crystal & functional & remark & migration barrier of the pair of substitutional Ge and a vacancy on Rh sites [eV] \\
\hline
volume diffusion of germanium in rhodium & DFT-PBEsol & the same calculation in r2SCAN missed its lab check & 1.63 \\